{"formula": "Zr5Sb3O", "sg": "P63/mcm", "case": "compare: mixture", "xc": "BEEF-vdW", "DFT formation energy E_form (BEEF-vdW) [eV/atom]": -1.063, "BEEF-vdW ensemble spread in E_form [eV/atom]": 0.144, "spread of ΔE = E − E(competing-phase mixture) [meV atom⁻¹]": 19, "share of ensemble functionals that energetically favor it over the mixture of competing phases [%]": 0.00}
{"formula": "Ti4WIr3", "sg": "I4/mmm", "case": "(104) surface", "xc": "r2SCAN", "specific surface energy [J/m²]": 2.7}
{"formula": "V5TaC6", "sg": "C2/m", "xc": "PBEsol", "formation energy per atom [eV/atom]": -0.5}
{"formula": "NiZr2P", "sg": "P21/m", "xc": "r2SCAN", "ρ [g/cc]": 6.76, "energy above the convex hull of competing phases [meV atom⁻¹]": -34, "atomization energy per atom [eV/atom]": 5.93, "electronic DOS g(EF) [per eV per atom]": 0.59}
{"formula": "Ca8CrMo15O32", "sg": "C2/m", "xc": "r2SCAN+U", "bulk elastic modulus [GPa]": 143}
{"formula": "MoVCrO7", "sg": "P-1", "xc": "r2SCANh", "formation energy per atom [eV/atom]": -2.3}
{"formula": "SnTi3N2", "sg": "P63/mmc", "xc": "PBEsol", "shear modulus [GPa]": 100, "Young's modulus (Y) [GPa]": 255}
{"formula": "CrCuTeO6(100)", "sg": "Pc", "xc": "r2SCAN+U", "remark": "may be polar", "specific surface energy [J/m²]": 0.9}
{"formula": "Sc5Te6", "sg": "C2/m", "xc": "r2SCAN+rVV10", "formation energy per atom [eV/atom]": -1.4}
{"formula": "Tl8Ba", "sg": "I4/mmm", "xc": "r2SCAN+rVV10", "magnetization M [μ_B/atom]": 0.0}
{"formula": "Al2TeSe4", "sg": "I4/m", "xc": "r2SCAN+rVV10", "volume per atom [Å³ per atom]": 26}
{"formula": "Zr3C2", "sg": "R-3m", "xc": "PBEsol", "weighted surface energy of the Wulff shape [J/m²]": 1.92, "fraction of the Wulff shape covered by the predominant {hkl} family [%]": 39, "flatness of the Wulff construction": 1.45, "equilibrium crystal shape (ECS) elongation": 1, "sphericity Ψ of the equilibrium particle shape": 0.87, "formation energy of a 5 nm nanoparticle [eV/atom]": -0.538}